First-principles data

1. BiBa5AsO2 (Cm): r2SCAN theoretical electronic band gap 1.38 eV
2. Sn4Mn4YSm2 (Immm): PBEsol+SOC magnetic moment 2.26 Bohr magnetons per atom
3. Cd2MgCaBa2N2As2 (Cm): PET-MAD-S 1.6 (machine-learned potential) (remark: without LO-TO splitting) top zone-centre optical mode 478 cm^-1
4. SrCaCoMoO6 (P4/n): PBEsol formation energy -2.32 eV atom⁻¹
5. BiCuO2 (P2_1/m), -1.5% biaxial strain in the (001) plane: PBEsol softest optical mode frequency at q = 0 (negative if unstable) 68.03 cm^-1
6. Rh4CoCr2V (I4/mmm): r2SCAN (remark: doubtful) electronic density of states near the Fermi level (within about 0.2 eV) 1.049 states/eV per atom, near-E_F spin polarization 3.43 %, largest local spin magnetic moment μ_spin 2.663 Bohr magnetons
7. AlFeRu2 (Fm-3m), spins tetrahedral: PBEsol (remark: doubtful) total energy with respect to the ferromagnetically initialised state 77.49 meV per Fe atom
8. ordered In0.5Ga0.5P (P3m1): GLLB-SC theoretical electronic band gap 1.35 eV [measured: In0.5Ga0.5P (alloy, F-43m): band gap = 1.9 eV (298 K, direct, random alloy (disordered Ga/In))]
9. SiS2-type BeI2: LDA (VWN) theoretical electronic band gap 3.76 eV
10. YScAu2Sn2 (P3m1): r2SCAN volumetric mass density 9.406 g/cm3, avg. NN distance r_NN 2.825 Å, unit-cell edge length a 4.608 Å, c-axis lattice parameter 7.346 Å, average first-shell bond length around the Sn site 3.009 Å
11. LaIrSi2 (Cmcm): PBEsol θ_D^el 315.4 K
12. VRb3SeTe3 (R3m): HSE06 electron effective mass m* 1.22 m_0
13. La5ScSb6 (C2/m): PBEsol volume 32.1 Å^3/atom
14. RuCo3Cu (R3m): MS1 (remark: doubtful: it includes the strain energy of another functional's geometry) formation energy 0.07 eV atom⁻¹
15. D0a Ni3Ta, +2% uniaxial strain along [100], other dimensions held: SevenNet-l3i5 (machine-learned potential) energy difference ΔE with respect to the unstrained lattice 4.194 meV per atom, axial stress under uniaxial loading (tensile positive) 5.363 GPa
16. GaAu3Ca2 (R-3m), on the lattice of Ca2Pd3Ga: LDA theoretical electronic band gap 0.00 eV